Crystal & Space group & System & Theory & Remark & Result & measured \\
\hline
monoclinic W$_4$SSe$_7$ & Cm, no. 8 & - & r2SCAN+D3(BJ) & - & lattice constant a 11.38 Å; lattice constant b 6.569 Å; lattice constant c 6.780 Å; density 9.010 g/cm³; mean distance to the nearest neighbour 2.487 Å; β of the conventional cell 106.2 ° & - \\
monoclinic SiC & Pm, no. 6 & - & PW91 & doubtful: it includes the strain energy of another functional's geometry & formation energy 0.44 eV/atom & SiC (β, cubic, F-43m): formation enthalpy -65.3 kJ/mol, or -0.338 eV/atom (298 K) \\
yavapaiite-type BaGeP$_2$O$_8$ & C2/m, no. 12 & chlorine replacing oxygen (4-fold site), 1 in 24 & GGA-PBEsol & doubtful & substitution energy 4.19 eV & - \\
ThSb$_2$ & - & (100) surface slab, about 9 Å thick, with P for the outermost Sb & r²SCAN & - & work function 4.52 eV & - \\
2H-MoS2 & P63/mmc & neutral S vacancy, under +2.4% of biaxial strain in the (0001) plane, 24-atom cell & PBE+D3(BJ) & - & computed gap between filled and empty levels 0.016 eV & - \\
trigonal AlGa$_3$N$_2$P$_2$ & P3m1, no. 156 & under +2.4% of biaxial strain in the (0001) plane & GGA-PBE & - & density of states within about 0.4 eV of the Fermi level 0.068 states/eV per atom & - \\
Cd2PCl & P3m1 & (11-20) surface, 4.3 Å film & LDA & - & ionization potential 5.89 eV & - \\
CaF2-type CoSi$_2$ & - & (110)-oriented surface, 5.6 Å film & GGA-PBEsol & - & work function 4.95 eV & CoSi2 (Fm-3m): work function 4.4 eV (approximate mid-value of reported values) \\
trigonal CdZn$_2$Te$_3$ & P3m1, no. 156 & indium replacing zinc (site 1 of 2), 1 in 8 & r²SCAN & - & lattice constant a 4.474 Å; lattice constant c 11.00 Å; mean distance from the doped site to its 4 nearest neighbours 2.926 Å; change in volume per atom 3.383 % & - \\
TaMo3N4 & C2/m & (010) surface, 7.2 Å film & GGA-PBEsol & - & density of states within about 0.2 eV of the Fermi level 0.557 states/eV per atom & - \\
NbMo2S3Se3 & P3m1 & neutral S vacancy (site 1 of 3), 36-atom cell, from the pure elements & SCAN & doubtful: it includes the strain energy of another functional's geometry & formation energy 2.68 eV & - \\
monoclinic In$_2$GeSiO$_7$ & Cm, no. 8 & - & GGA-PBE & - & lattice constant a 6.719 Å; lattice constant b 8.858 Å; lattice constant c 4.888 Å & - \\
rhombohedral InAlAsSb & R3m, no. 160 & (11-20)-oriented surface, 4.4 Å film & SevenNet-l3i5 (machine-learned potential) & - & surface energy 0.39 J/m2 & - \\
Au & - & (001)-oriented surface, 10.2 Å film & GGA-PBEsol & - & surface energy 1.20 J/m2 & Au (fcc, Fm-3m): mean surface energy 1.4 J/m² \\
trigonal InAl$_2$N$_3$ & P3m1, no. 156 & neutral fluorine interstitial defect, 36-atom cell & GGA-PBEsol & doubtful & net spin moment of the cell 0.253 μB; largest spin moment on one atom 0.064 μB & - \\
L12 MnPt$_3$ & Pm-3m, no. 221 & - & r2SCAN+rVV10 & - & density of states within about 0.2 eV of the Fermi level 0.674 states/eV per atom; mean Fermi velocity 4.938 10⁵ m/s; spin polarisation near the Fermi level 23.28 %; largest spin moment on one atom 4.016 μB & ordered moment 3.64 μB (Cu3Au type, for Mn, ordered state) \\
hexagonal Na3Bi & P63/mmc & - & GGA-PBEsol & - & lattice constant a 5.410 Å; lattice constant c 9.628 Å & a = 5.448, c = 9.655 Å (Na3As type) \\
cubic HfNiSi & F-43m, no. 216 & (110)-oriented surface, 10.1 Å film & GGA-PBEsol & - & mean distance to the nearest neighbour 2.412 Å; distance between the film's outermost nuclei 8.190 Å; shortest distance between two atoms 2.344 Å & - \\
rhombohedral TiTaCN & R3m, no. 160 & phosphorus replacing carbon, 1 in 7 & r²SCAN & - & density of states within about 0.4 eV of the Fermi level 0.349 states/eV per atom & - \\
hexagonal ZrSiC$_2$ & P6$_3$mc, no. 186 & (11-20)-oriented surface, 8.2 Å film & HSE06@PBE & - & electron affinity 2.36 eV & - \\
orthorhombic WMoSe$_2$Te$_2$ & Pmn2$_1$, no. 31 & - & r2SCAN+D3(BJ) & - & formation energy -0.37 eV/atom & - \\
rhombohedral TiNiSi$_4$ & R-3m, no. 166 & (11-20)-oriented surface, 7.3 Å film & RPBE & - & density of states within about 0.2 eV of the Fermi level 0.475 states/eV per atom & - \\
3R-MoTe$_2$ & - & atomically thin sheet, 1 layer & LDA & - & ionization potential 5.08 eV & MoTe2 (P63/mmc): ionisation energy 4.9 eV ((0001) face, photoemission) \\
monoclinic AlGaCl$_6$ & C2, no. 5 & atomically thin sheet, 2 layers & PBE+D3(BJ) & - & computed smallest direct gap 3.932 eV & - \\